DFT results

Within optPBE-vdW, MgCdZn$_{2}$S$_{4}$ (magnesium cadmium zinc sulfide) in Cm is found to have a formation energy of -1.05 eV atom⁻¹.

Within PET-OMAD-S (machine-learned potential), Hf$_{2}$TaNb$_{3}$C$_{4}$ (hafnium tantalum niobium carbide) in C2 is found to have a formation energy of -0.75 eV atom⁻¹.